First-principles data

According to r2SCAN+rVV10, a short-circuited Rh(111)/Hf0.5Zr0.5O2(001)/Rh(111) capacitor with a polar Pca2_1 film (8-cation-layer ordered-alloy film, fcc Rh coherently strained to it, single domain, atomically abrupt interfaces, cubic fluorite as the polarization reference, P pointing from layer 1 to the last layer) (remark: not checked against measurements; the electrode is strained by up to 5.4%) has a layer-projected DOS at the Fermi energy, cation layer 7 of 0.0058 per eV per cation and a layer-projected DOS at the Fermi energy, cation layer 8 of 0.081 per eV per cation.
At the r2SCAN+rVV10 level, a shorted PbTiO3-based FeCAP (P4mm phase, (001) orientation) with V(001) electrodes (17 cation planes thick, ending in TiO2, bcc V strained to fit the film, abrupt single-domain model, planes counted from the interface that the polarization points away from) (remark: not checked against measurements; the electrode is strained by up to 7.9%) shows a layer-projected DOS at the Fermi energy, cation layer 7 of 0.18 per eV per cation, a layer-projected DOS at the Fermi energy, cation layer 8 of 0.0025 per eV per cation, a layer-projected DOS at the Fermi energy, cation layer 9 of 0.24 per eV per cation, a layer-projected DOS at the Fermi energy, cation layer 10 of 0.0037 per eV per cation, a layer-projected DOS at the Fermi energy, cation layer 11 of 0.36 per eV per cation and a layer-projected DOS at the Fermi energy, cation layer 12 of 0.0053 per eV per cation.
At the r2SCAN+rVV10 level, a shorted capacitor of tetragonal (P4mm) KNbO3 (001) between Au(001) electrodes (17 cation planes thick, ending in KO, fcc Au strained to fit the film, abrupt single-domain model, planes counted from the interface that the polarization points away from) (remark: not checked against measurements) shows a layer-projected DOS at the Fermi energy, cation layer 7 of 1.1e-05 per eV per cation, a layer-projected DOS at the Fermi energy, cation layer 8 of 2.9e-05 per eV per cation, a layer-projected DOS at the Fermi energy, cation layer 9 of 1.9e-06 per eV per cation, a layer-projected DOS at the Fermi energy, cation layer 10 of 1.8e-05 per eV per cation, a layer-projected DOS at the Fermi energy, cation layer 11 of 4.3e-07 per eV per cation and a layer-projected DOS at the Fermi energy, cation layer 12 of 0.00014 per eV per cation.
According to r2SCAN+rVV10, a wurtzite GaN(0001) film sandwiched between N-terminated TaN(111) electrodes under short-circuit conditions (8 cation monolayers, rocksalt TaN epitaxially strained to the film, atomically sharp interfaces, monodomain, layers counted along P) (remark: not checked against measurements; an electrode reconstructed) has a layer-projected DOS at the Fermi energy, cation layer 7 of 0.0026 per eV per cation and a layer-projected DOS at the Fermi energy, cation layer 8 of 0.018 per eV per cation.
At the r2SCAN+rVV10 level, a KNbO3(001) thin-film capacitor (polar tetragonal P4mm phase) with Co-terminated CoAl(001) electrodes at zero bias (short circuit) (thickness 17 cation planes, terminated by KO, CoAl in the CsCl structure strained to match the ferroelectric, abrupt junctions, single-domain state, plane 1 at the interface that P points away from) (remark: not checked against measurements) shows a layer-projected DOS at the Fermi energy, cation layer 7 of 1.7e-06 per eV per cation, a layer-projected DOS at the Fermi energy, cation layer 8 of 2.7e-05 per eV per cation, a layer-projected DOS at the Fermi energy, cation layer 9 of 8.1e-07 per eV per cation, a layer-projected DOS at the Fermi energy, cation layer 10 of 8.2e-05 per eV per cation, a layer-projected DOS at the Fermi energy, cation layer 11 of 3.9e-06 per eV per cation and a layer-projected DOS at the Fermi energy, cation layer 12 of 0.00052 per eV per cation.
At the r2SCAN+rVV10 level, a shorted BaTiO3-based FeCAP (P4mm phase, (001) orientation) with V(001) electrodes (17 cation planes thick, ending in BaO, bcc V strained to fit the film, abrupt single-domain model, polarity named as it started, planes counted from the interface that the polarization points away from) (remark: not checked against measurements; the electrode is strained by up to 5.9%; the film lost most of its polarization as it relaxed) shows a layer-projected DOS at the Fermi energy, cation layer 7 of 0.010 per eV per cation, a layer-projected DOS at the Fermi energy, cation layer 8 of 0.94 per eV per cation, a layer-projected DOS at the Fermi energy, cation layer 9 of 0.014 per eV per cation, a layer-projected DOS at the Fermi energy, cation layer 10 of 1.2 per eV per cation, a layer-projected DOS at the Fermi energy, cation layer 11 of 0.015 per eV per cation and a layer-projected DOS at the Fermi energy, cation layer 12 of 0.98 per eV per cation.
According to r2SCAN+rVV10, a short-circuited Al(111)/wurtzite Al0.67Sc0.33N(0001)/Al(111) capacitor (8 cation planes thick, ordered alloy with zigzag chains of the rarer cation, fcc Al strained to fit the film, abrupt single-domain model, with 1/3 N removed for each outermost cation at its top interface, polarized toward the top interface, planes counted from the interface that the polarization points away from) (remark: not checked against measurements; an electrode reconstructed) has a layer-projected DOS at the Fermi energy, cation layer 7 of 0.033 per eV per cation and a layer-projected DOS at the Fermi energy, cation layer 8 of 0.13 per eV per cation.
At the r2SCAN+rVV10 level, a short-circuited Mo(110)/Hf0.5Zr0.5O2(001)/Mo(110) capacitor with a polar Pca2_1 film (8 cation planes thick, ordered alloy, bcc Mo strained to fit the film, abrupt single-domain model, polarization counted from cubic fluorite, with 1/2 O removed and 1/2 F added for each outermost cation at its top interface, polarized toward the top interface, planes counted from the interface that the polarization points away from) (remark: not checked against measurements) shows a layer-projected DOS at the Fermi energy, cation layer 7 of 0.0083 per eV per cation and a layer-projected DOS at the Fermi energy, cation layer 8 of 0.20 per eV per cation.
According to r2SCAN+rVV10, an MFM capacitor at V = 0 (film: Pca21 Hf0.5Zr0.5O2 (001), both electrodes: TiN (111) with Ti termination) (8 cation planes thick, ordered alloy, rock-salt TiN strained to fit the film, abrupt single-domain model, polarization counted from cubic fluorite, with 1 O removed for each outermost cation at its top interface, polarized away from the top interface, planes counted from the interface that the polarization points away from) (remark: not checked against measurements; the film became distorted at an interface) has a layer-projected DOS at the Fermi energy, cation layer 7 of 0.057 per eV per cation and a layer-projected DOS at the Fermi energy, cation layer 8 of 0.33 per eV per cation.
According to r2SCAN+rVV10, a slab of hexagonal wurtzite Al0.75Sc0.25N(0001) in contact on both sides with the B-terminated surface of short-circuited ZrB2(0001) electrodes (8 cation planes thick, ordered alloy with zigzag chains of the rarer cation, AlB2-type ZrB2 strained to fit the film, abrupt single-domain model, planes counted from the interface that the polarization points away from) (remark: not checked against measurements) has a layer-projected DOS at the Fermi energy, cation layer 7 of 0.0024 per eV per cation and a layer-projected DOS at the Fermi energy, cation layer 8 of 0.018 per eV per cation.
At the r2SCAN+rVV10 level, a short-circuited Pt(111)/wurtzite Al0.67Sc0.33N(0001)/Pt(111) capacitor (16-cation-layer monodomain film, minority cations ordered in zigzag chains, sharp interfaces, fcc Pt electrodes strained to the film lattice, layer index increasing in the direction of the polarization) (remark: not checked against measurements) shows a layer-projected DOS at the Fermi energy, cation layer 7 of 2.2e-07 per eV per cation, a layer-projected DOS at the Fermi energy, cation layer 8 of 1.1e-07 per eV per cation, a layer-projected DOS at the Fermi energy, cation layer 9 of 4.4e-07 per eV per cation, a layer-projected DOS at the Fermi energy, cation layer 10 of 1.6e-06 per eV per cation, a layer-projected DOS at the Fermi energy, cation layer 11 of 1.2e-05 per eV per cation and a layer-projected DOS at the Fermi energy, cation layer 12 of 3.6e-05 per eV per cation.
According to r2SCAN+rVV10, a short-circuited Mo(110)/wurtzite AlN(0001)/Mo(110) capacitor (10 cation planes thick, bcc Mo strained to fit the film, abrupt single-domain model, planes counted from the interface that the polarization points away from) (remark: not checked against measurements) has a layer-projected DOS at the Fermi energy, cation layer 7 of 5.4e-05 per eV per cation, a layer-projected DOS at the Fermi energy, cation layer 8 of 0.00049 per eV per cation, a layer-projected DOS at the Fermi energy, cation layer 9 of 0.0041 per eV per cation and a layer-projected DOS at the Fermi energy, cation layer 10 of 0.024 per eV per cation.
According to r2SCAN+rVV10, a shorted TiN/KNbO3/TiN ferroelectric capacitor (tetragonal P4mm film, all layers (001)-oriented) (17 cation planes thick, ending in NbO2, rock-salt TiN strained to fit the film, abrupt single-domain model, planes counted from the interface that the polarization points away from) (remark: not checked against measurements; the electrode is strained by up to 6.0%) has a layer-projected DOS at the Fermi energy, cation layer 7 of 0.20 per eV per cation, a layer-projected DOS at the Fermi energy, cation layer 8 of 0.0031 per eV per cation, a layer-projected DOS at the Fermi energy, cation layer 9 of 0.23 per eV per cation, a layer-projected DOS at the Fermi energy, cation layer 10 of 0.0040 per eV per cation, a layer-projected DOS at the Fermi energy, cation layer 11 of 0.33 per eV per cation and a layer-projected DOS at the Fermi energy, cation layer 12 of 0.0059 per eV per cation.
According to r2SCAN+rVV10, a KNbO3(001) thin-film capacitor (polar tetragonal P4mm phase) with Rh-terminated RhAl(001) electrodes at zero bias (short circuit) (thickness 17 cation planes, terminated by NbO2, RhAl in the CsCl structure strained to match the ferroelectric, abrupt junctions, single-domain state, plane 1 at the interface that P points away from) (remark: not checked against measurements; the electrode is strained by up to 5.6%) has a layer-projected DOS at the Fermi energy, cation layer 7 of 0.045 per eV per cation, a layer-projected DOS at the Fermi energy, cation layer 8 of 0.0010 per eV per cation, a layer-projected DOS at the Fermi energy, cation layer 9 of 0.092 per eV per cation, a layer-projected DOS at the Fermi energy, cation layer 10 of 0.0020 per eV per cation, a layer-projected DOS at the Fermi energy, cation layer 11 of 0.18 per eV per cation and a layer-projected DOS at the Fermi energy, cation layer 12 of 0.0036 per eV per cation.
At the r2SCAN+rVV10 level, a short-circuited metal-ferroelectric-metal capacitor with (001)-oriented Pca21 Hf0.5Zr0.5O2 and RuAl(110) electrodes (8 cation planes thick, ordered alloy, CsCl-type RuAl strained to fit the film, abrupt single-domain model, polarization counted from cubic fluorite, polarized from bottom to top, with one O moved from the film's outermost layer into the electrode at the bottom interface, one per 79 Å², neutral cell, planes counted from the interface that the polarization points away from) (remark: not checked against measurements) shows a layer-projected DOS at the Fermi energy, cation layer 7 of 0.0050 per eV per cation and a layer-projected DOS at the Fermi energy, cation layer 8 of 0.092 per eV per cation.
According to r2SCAN+rVV10, a shorted capacitor of polar (Pca21) Hf0.5Zr0.5O2 (001) between W(110) electrodes (8 cation planes thick, ordered alloy, bcc W strained to fit the film, abrupt single-domain model, polarization counted from cubic fluorite, with 1/2 H added for each outermost cation at its top interface, polarized toward the top interface, planes counted from the interface that the polarization points away from) (remark: not checked against measurements) has a layer-projected DOS at the Fermi energy, cation layer 7 of 0.0070 per eV per cation and a layer-projected DOS at the Fermi energy, cation layer 8 of 0.17 per eV per cation.
At the r2SCAN+rVV10 level, a shorted BaTiO3-based FeCAP (P4mm phase, (001) orientation) with Rh(001) electrodes (16 cation planes thick, ending in TiO2 below and BaO above, fcc Rh strained to fit the film, abrupt single-domain model, polarized toward the top interface, reached by spontaneous reversal from the opposite polarity, planes counted from the interface that the polarization points away from) (remark: not checked against measurements) shows a layer-projected DOS at the Fermi energy, cation layer 7 of 1.5e-05 per eV per cation, a layer-projected DOS at the Fermi energy, cation layer 8 of 2.1e-07 per eV per cation, a layer-projected DOS at the Fermi energy, cation layer 9 of 3.1e-06 per eV per cation, a layer-projected DOS at the Fermi energy, cation layer 10 of 6.8e-08 per eV per cation, a layer-projected DOS at the Fermi energy, cation layer 11 of 4e-05 per eV per cation and a layer-projected DOS at the Fermi energy, cation layer 12 of 2.5e-06 per eV per cation.
At the r2SCAN+rVV10 level, a shorted capacitor of wurtzite AlN (0001) between Hf-ended HfN(111) electrodes (8 cation planes thick, rock-salt HfN strained to fit the film, abrupt single-domain model, planes counted from the interface that the polarization points away from) (remark: not checked against measurements) shows a layer-projected DOS at the Fermi energy, cation layer 7 of 0.0055 per eV per cation and a layer-projected DOS at the Fermi energy, cation layer 8 of 0.020 per eV per cation.
According to r2SCAN+rVV10, a KNbO3(001) thin-film capacitor (polar tetragonal P4mm phase) with Ir-terminated IrAl(001) electrodes at zero bias (short circuit) (thickness 17 cation planes, terminated by KO, IrAl in the CsCl structure strained to match the ferroelectric, abrupt junctions, single-domain state, plane 1 at the interface that P points away from) (remark: not checked against measurements; the electrode is strained by up to 6.1%) has a layer-projected DOS at the Fermi energy, cation layer 7 of 3.7e-06 per eV per cation, a layer-projected DOS at the Fermi energy, cation layer 8 of 0.00010 per eV per cation, a layer-projected DOS at the Fermi energy, cation layer 9 of 3.2e-06 per eV per cation, a layer-projected DOS at the Fermi energy, cation layer 10 of 0.00029 per eV per cation, a layer-projected DOS at the Fermi energy, cation layer 11 of 1.6e-05 per eV per cation and a layer-projected DOS at the Fermi energy, cation layer 12 of 0.0019 per eV per cation.
At the r2SCAN+rVV10 level, a BaTiO3(001) thin-film capacitor (polar tetragonal P4mm phase) with Ni-terminated NiAl(001) electrodes at zero bias (short circuit) (16 cation planes thick, ending in TiO2 below and BaO above, CsCl-type NiAl strained to fit the film, abrupt single-domain model, polarized toward the top interface, reached by spontaneous reversal from the opposite polarity, planes counted from the interface that the polarization points away from) (remark: not checked against measurements) shows a layer-projected DOS at the Fermi energy, cation layer 7 of 6.3e-05 per eV per cation, a layer-projected DOS at the Fermi energy, cation layer 8 of 6.6e-07 per eV per cation, a layer-projected DOS at the Fermi energy, cation layer 9 of 1.4e-05 per eV per cation, a layer-projected DOS at the Fermi energy, cation layer 10 of 2.8e-07 per eV per cation, a layer-projected DOS at the Fermi energy, cation layer 11 of 7.7e-05 per eV per cation and a layer-projected DOS at the Fermi energy, cation layer 12 of 4.9e-06 per eV per cation.
According to r2SCAN+rVV10, a shorted VN/BaTiO3/VN ferroelectric capacitor (tetragonal P4mm film, all layers (001)-oriented) (17 cation planes thick, ending in BaO, rock-salt VN strained to fit the film, abrupt single-domain model, planes counted from the interface that the polarization points away from) (remark: not checked against measurements) has a layer-projected DOS at the Fermi energy, cation layer 7 of 0.0029 per eV per cation, a layer-projected DOS at the Fermi energy, cation layer 8 of 0.17 per eV per cation, a layer-projected DOS at the Fermi energy, cation layer 9 of 0.0018 per eV per cation, a layer-projected DOS at the Fermi energy, cation layer 10 of 0.11 per eV per cation, a layer-projected DOS at the Fermi energy, cation layer 11 of 0.0013 per eV per cation and a layer-projected DOS at the Fermi energy, cation layer 12 of 0.098 per eV per cation.
According to r2SCAN+rVV10, a shorted capacitor of tetragonal (P4mm) KNbO3 (001) between Rh(001) electrodes (17 cation planes thick, ending in NbO2, fcc Rh strained to fit the film, abrupt single-domain model, planes counted from the interface that the polarization points away from) (remark: not checked against measurements) has a layer-projected DOS at the Fermi energy, cation layer 7 of 0.0044 per eV per cation, a layer-projected DOS at the Fermi energy, cation layer 8 of 0.00023 per eV per cation, a layer-projected DOS at the Fermi energy, cation layer 9 of 0.026 per eV per cation, a layer-projected DOS at the Fermi energy, cation layer 10 of 0.00095 per eV per cation, a layer-projected DOS at the Fermi energy, cation layer 11 of 0.096 per eV per cation and a layer-projected DOS at the Fermi energy, cation layer 12 of 0.0024 per eV per cation.
At the r2SCAN+rVV10 level, a shorted capacitor of tetragonal (P4mm) PbZr0.5Ti0.5O3 (001) between RuO2-ended SrRuO3(001) electrodes (17 cation planes thick, ending in PbO, ordered alloy, cubic perovskite SrRuO3 strained to fit the film, abrupt single-domain model, planes counted from the interface that the polarization points away from) (remark: not checked against measurements) shows a layer-projected DOS at the Fermi energy, cation layer 7 of 4.1e-07 per eV per cation, a layer-projected DOS at the Fermi energy, cation layer 8 of 2.4e-07 per eV per cation, a layer-projected DOS at the Fermi energy, cation layer 9 of 3.1e-08 per eV per cation, a layer-projected DOS at the Fermi energy, cation layer 10 of 5.8e-07 per eV per cation, a layer-projected DOS at the Fermi energy, cation layer 11 of 5.2e-07 per eV per cation and a layer-projected DOS at the Fermi energy, cation layer 12 of 1.6e-05 per eV per cation.
According to r2SCAN+rVV10, a wurtzite Al0.67Sc0.33N(0001) film sandwiched between Ti-terminated TiN(111) electrodes under short-circuit conditions (8 cation planes thick, ordered alloy with zigzag chains of the rarer cation, at -1% biaxial strain, rock-salt TiN strained to fit the film, abrupt single-domain model, planes counted from the interface that the polarization points away from) (remark: not checked against measurements; the electrode is strained by up to 6.5%) has a layer-projected DOS at the Fermi energy, cation layer 7 of 0.0060 per eV per cation and a layer-projected DOS at the Fermi energy, cation layer 8 of 0.020 per eV per cation.
At the r2SCAN+rVV10 level, a slab of hexagonal wurtzite AlN(0001) in contact on both sides with the Ti-terminated surface of short-circuited TiB2(0001) electrodes (t = 8 cation planes, TiB2 (AlB2 type) strained to film, abrupt, single-domain, planes numbered along +P) (remark: not checked against measurements) shows a layer-projected DOS at the Fermi energy, cation layer 7 of 0.0019 per eV per cation and a layer-projected DOS at the Fermi energy, cation layer 8 of 0.0050 per eV per cation.